Calculated properties

SCAN+rVV10 predicts that substitutional Rh on the Ir site in cubic CrFe$_4$Ir (F$\bar{4}$3m) (1 out of 4) (remark: doubtful: it includes the strain energy of another functional's geometry) has a substitutional energy of -0.03 eV.
optB88-vdW predicts that the neutral C interstitial in tetragonal LuFe$_4$Al$_8$ (I4/mmm) (26-atom supercell, referenced to the pure elements) (remark: doubtful: it includes the strain energy of another functional's geometry) has an E$_f$ of 1.59 eV.
DFT (PBEsol) predicts that a (100)-oriented surface of tetragonal Ba$_2$Y$_2$Bi$_2$S (I4/mmm) (7.7 Å thick) has a density of states within about 0.2 eV of the Fermi energy of 0.866 states/eV per atom.
r2SCAN meta-GGA predicts that a (101)-oriented surface of tetragonal Zr$_4$Ru (I4/m) (12.1 Å thick) has a density of states within about 0.2 eV of the Fermi energy of 1.008 states/eV per atom.
HSE06 hybrid DFT predicts that cubic Zr$_2$MoRh (Fm$\bar{3}$m) (remark: doubtful: it includes the strain energy of another functional's geometry) has a formation enthalpy of -0.53 eV per atom.
r2SCAN meta-GGA predicts that the (110) surface of WIr2In (P4/mmm) (16.1 Å film) has an average distance from each atom to its closest neighbor of 2.700 Å, a slab thickness d between the centres of the outermost atoms of 15.41 Å and a shortest interatomic contact of 2.553 Å.
optB88-vdW gives a neutral Rb interstitial in orthorhombic Rb$_2$PdCl$_3$I (Amm2) (28-atom supercell, referenced to the pure elements) (remark: doubtful: it includes the strain energy of another functional's geometry) an E$_f$ of -2.10 eV.
MACE-MPA-0 (machine-learned potential) predicts that tetragonal Ni$_6$SnTeSe (I4mm) has a softest optical mode frequency at q = 0 (negative if unstable) of 65.01 cm^-1.
DFT (PBEsol) predicts that a (100)-oriented surface of tetragonal NaBGeO$_4$ (I$\bar{4}$) (7.2 Å thick) has an ionisation energy of 5.05 eV.
HSE06 hybrid DFT gives Al substituting for Zn in AgZn2MnS4 (I-42m) (1 in 8) a density of states within about 0.4 eV of the Fermi energy of 0.215 states/eV per atom, a spin polarization P close to the Fermi level of 95.87 %, a total magnetization of the cell of 17 Bohr magnetons and a maximum atom-resolved spin moment of 4.315 Bohr magnetons.
r2SCAN+SOC gives substitutional Cd on the Cu site (site 1 of 3) in orthorhombic PdCu$_5$ (Cmmm) (1 out of 30) a density of states within about 0.4 eV of the Fermi energy of 0.292 states/eV per atom.
r2SCAN+D3(BJ) gives a (11$\bar{2}$0)-oriented surface of hexagonal NaGaSi (P6$_3$/mmc) (8.2 Å thick) an ionisation energy of 4.18 eV.
DFT (PBEsol) predicts that tetragonal In$_2$AlPAs$_2$ (I$\bar{4}$m2) has an effective mass of electrons of 0.05 mₑ.
r2SCAN meta-GGA gives monoclinic Sn$_4$Si$_9$C (Cm) a compression modulus of 77 GPa.
r2SCAN meta-GGA gives the neutral Sr vacancy (site 1 of 2) in rhombohedral KSr$_2$InBr$_6$ (R3) (supercell of 30 atoms) a computed width of the largest electronic gap close to E$_F$ of 2.282 eV and a computed E$_{gap}$ (HOMO-LUMO) of 2.282 eV.
r2SCAN+rVV10 gives monoclinic Fe$_5$Co$_3$B$_4$ (Cm) a density of states within about 0.4 eV of the Fermi energy of 0.520 states/eV per atom, a spin polarization P close to the Fermi level of -52.25 % and a maximum atom-resolved spin moment of 2.666 Bohr magnetons.
r2SCAN+D3(BJ) predicts that a (100)-oriented surface of K2NiF4-type potassium tetrafluorozincate (10.2 Å thick) has an ionisation energy of 5.95 eV.
optB88-vdW gives the (110) surface of Cu2HfSe2Te (C2/m) (3.8 Å film) an ionisation energy of 5.64 eV.
AK13 gives Ir substituting for Zr in ZrO2 (P42/nmc) (1 in 16) a total magnetization of the cell of 1 Bohr magnetons and a maximum atom-resolved spin moment of 0.762 Bohr magnetons.
r2SCAN+D3(BJ) gives a (010)-oriented surface of orthorhombic Y$_2$Rh$_2$Zn (Immm) (11.6 Å thick) a workfunction of 3.44 eV.
r2SCAN+D3(BJ) gives Mo substituting for Si in orthorhombic SiSe2 (Ibam) (1 in 12) a substitutional energy of 1.76 eV.
HSE06 hybrid DFT predicts that rhombohedral Hf$_2$GaC (R$\bar{3}$m) has a density of states within about 0.2 eV of the Fermi energy of 0.231 states/eV per atom and a Fermi-surface average of v$_F$ of 7.219 10⁵ m/s.
HSE06 hybrid DFT gives substitutional Bi on the Al site in B2 PdAl (Pm$\bar{3}$m) (1 out of 16) a substitutional energy of 2.58 eV.
HSE06 hybrid DFT predicts that a (110)-oriented surface of tetragonal V$_2$Pt$_3$ (I4/mmm) (5.7 Å thick) has a computed band gap of 0.00 eV.
HSE06 hybrid DFT gives the (100) surface of RhPd3 (I4/mmm) (7.7 Å film) a density of states within about 0.2 eV of the Fermi energy of 0.494 states/eV per atom, a spin polarization P close to the Fermi level of -63.97 % and a maximum atom-resolved spin moment of 1.640 Bohr magnetons.
HSE03 gives the neutral Se vacancy (site 1 of 3) in monoclinic Y$_6$BiSe$_5$ (C2/m) (supercell of 36 atoms) a density of states within about 0.4 eV of the Fermi energy of 0.439 states/eV per atom.
HSE06+D3(BJ) predicts that monoclinic SbAs$_3$Se$_8$ (Cm) has a computed band gap of 1.00 eV.
HSE06 hybrid DFT gives the (100) surface of InCrO3 (Pnma) (8.0 Å film) (remark: not the ground state) a net spin moment of 0.60 μB per atom.
r2SCAN+rVV10 predicts that a neutral Cr vacancy (site 1 of 3) in V4Cr3Ga (P4/mmm) (32-atom cell) has a density of states within about 0.4 eV of the Fermi energy of 0.810 states/eV per atom.
TM predicts that a silver substitutional on copper in InCu4Tb (F-43m) (1 in 16) has a density of states within about 0.4 eV of the Fermi energy of 0.673 states/eV per atom, a spin polarization P close to the Fermi level of -69.92 %, a total magnetization of the cell of 24.01 Bohr magnetons and a maximum atom-resolved spin moment of 5.760 Bohr magnetons.
r2SCAN+rVV10 predicts that Fe substituting for Co in LaCoIn5 (P4/mmm) (1 in 4) (remark: doubtful) has a density of states within about 0.4 eV of the Fermi energy of 0.485 states/eV per atom, a spin polarization P close to the Fermi level of 0.30 %, a total magnetization of the cell of 1.472 Bohr magnetons and a maximum atom-resolved spin moment of 2.651 Bohr magnetons.
r2SCAN meta-GGA predicts that Zn2Sn2PBiSb2 (C2) (remark: doubtful: it includes the strain energy of another functional's geometry) has a formation enthalpy of -0.10 eV per atom.